r2SCAN meta-GGA gives a Ga atom (bonded to 5 O at 1.90 to 2.02 Å) in a-InGaZnO4 model prepared by cooling at 270 K/ps (pristine, quenched model 6) (remark: such values missed their lab check; a learned potential made the glass) a NQCC C_Q for Ga-71 of 18.3 MHz and a quadrupolar asymmetry of 0.65.